Calculated properties

## insertion reaction SiH(CH<sub>3</sub>)<sub>3</sub> + SiF<sub>2</sub> → CH<sub>3</sub>Si(CH<sub>3</sub>)<sub>2</sub>SiHF<sub>2</sub> in the gas phase
CCSD(T)//ωB97X-D3(BJ) results
remark: the same calculation in ωB97M-V missed its lab check on activation energies
activation enthalpy at 298 K relative to the separated reactants on the singlet surface: 96.3 kJ/mol

## gas-phase reaction AlH(CH<sub>3</sub>)<sub>2</sub> + PH<sub>3</sub> → AlH(CH<sub>3</sub>)(PH<sub>2</sub>) + CH<sub>4</sub>
PW6B95-D3(BJ)//ωB97X-D3(BJ) results
remark: the same calculation in ωB97M-V missed its lab check on activation energies
activation enthalpy at 298 K relative to the separated reactants on the singlet surface: 78.0 kJ/mol

## the gas-phase protolysis Al(CH3)2Cl + HBr → Al(CH3)2Br + HCl
PW6B95-D3(BJ)//ωB97X-D3(BJ) results
remark: the same calculation in ωB97M-V missed its lab check on activation energies; the saddle lies below the separated products
activation enthalpy at 298 K relative to the separated reactants on the singlet surface: -17.6 kJ/mol

## gas-phase ligand exchange SiH<sub>2</sub>Cl<sub>2</sub> + SiH<sub>4</sub> → SiH<sub>3</sub>Cl + SiH<sub>3</sub>Cl
PW6B95-D3(BJ)//ωB97X-D3(BJ) results
remark: not checked against measurements
activation enthalpy at 298 K relative to the separated reactants on the singlet surface: 163.6 kJ/mol

## gas-phase oxidative addition Rh[MeNC(Me)NMe](CO)<sub>2</sub> + SiH<sub>2</sub>Cl<sub>2</sub> → Rh[MeNC(Me)NMe](SiH<sub>2</sub>Cl)Cl(CO)<sub>2</sub>, Me-amd: N,N'-dimethylacetamidinate
PBE0-D3(BJ)//ωB97X-D3(BJ) results
remark: the same calculation in ωB97M-V missed its lab check on activation energies; a lower saddle may exist
activation enthalpy at 298 K relative to the separated reactants on the singlet surface: 71.2 kJ/mol

## gas-phase abstraction Ti(N(CH3)2)2Cl2 + CH3 → Ti(N(CH3)2)2Cl + CH3Cl
PW6B95-D3(BJ)//ωB97X-D3(BJ) results
remark: the same calculation in ωB97M-V missed its lab check on activation energies; the saddle lies below the separated products
298 K activation enthalpy for the doublet channel measured from the separated-reactant asymptote: 67.1 kJ/mol

## homogeneous gas reaction in which InH<sub>2</sub>Cl and SiH<sub>4</sub> swap ligands to yield InH<sub>3</sub> and SiH<sub>3</sub>Cl
r2SCAN-D4//ωB97X-D3(BJ) results
remark: not checked against measurements
activation enthalpy at 298 K relative to the separated reactants on the singlet surface: 66.5 kJ/mol

## abstraction reaction of Al(CH<sub>3</sub>CH(CH<sub>3</sub>)O)(CH<sub>3</sub>)<sub>2</sub> with CF<sub>3</sub> in the gas phase, yielding Al(CH<sub>3</sub>CH(CH<sub>2</sub>)O)(CH<sub>3</sub>)<sub>2</sub> and CHF<sub>3</sub>
PBE0-D3(BJ)//ωB97X-D3(BJ) results
remark: the same calculation in ωB97M-V missed its lab check on activation energies
298 K activation enthalpy for the doublet channel measured from the separated-reactant asymptote: 17.4 kJ/mol

## gas-phase reaction Ti(CH<sub>3</sub>)Cl<sub>3</sub> + H<sub>2</sub>O<sub>2</sub> → Ti(CH<sub>3</sub>)(OOH)Cl<sub>2</sub> + HCl
ωB97M-V//ωB97X-D3(BJ) results
remark: this method missed its lab check on activation energies
activation enthalpy at 298 K relative to the separated reactants on the singlet surface: 21.4 kJ/mol

## the gas-phase reaction Hf(CH3O)(MeCp)2(CH3) + B(OH)(OSiH3)2 → Hf(OB(OSiH3)2)(CH3O)(MeCp)2 + CH4, second reactant: a molecular model of boron's hydroxyl; surface modeled: silica
PW6B95-D3(BJ)//ωB97X-D3(BJ) results
remark: not checked against measurements; another of the model's groups binds in the highest saddle, which may lie too low
activation enthalpy at 298 K relative to the separated reactants on the singlet surface: 11.1 kJ/mol

## gas-phase reaction TaH<sub>2</sub>(CH<sub>3</sub>O)<sub>3</sub> + H<sub>2</sub> → TaH<sub>3</sub>(CH<sub>3</sub>O)<sub>2</sub> + CH<sub>3</sub>OH
PW6B95-D3(BJ)//ωB97X-D3(BJ) results
remark: the same calculation in ωB97M-V missed its lab check on activation energies; the saddle lies below the separated products
activation enthalpy at 298 K relative to the separated reactants on the singlet surface: 113.5 kJ/mol

## gas-phase reaction W(CH<sub>3</sub>)<sub>6</sub> + HCOOH → W(HCOO)(CH<sub>3</sub>)<sub>5</sub> + CH<sub>4</sub>
PW6B95-D3(BJ)//ωB97X-D3(BJ) results
remark: the same calculation in ωB97M-V missed its lab check on activation energies
activation enthalpy at 298 K relative to the separated reactants on the singlet surface: 13.0 kJ/mol